Computed values

InGaZnO$_{4}$ with an amorphous structure, O atom (bonded to 2 In, 1 Ga and 1 Zn; 3.29 Å from the defect) at an O vacancy (charge 0; the missing O was bonded to 3 In and 1 Ga; nearest metals Ga at 1.4 Å, In at 1.9 Å, In at 2.2 Å, In at 2.6 Å and Ga at 3.4 Å)
functional: LAK on r²SCAN geometries
remark: such values missed their lab check; a learned potential made the glass
¹⁷O NMR quadrupolar coupling parameter C_Q: -1.54 MHz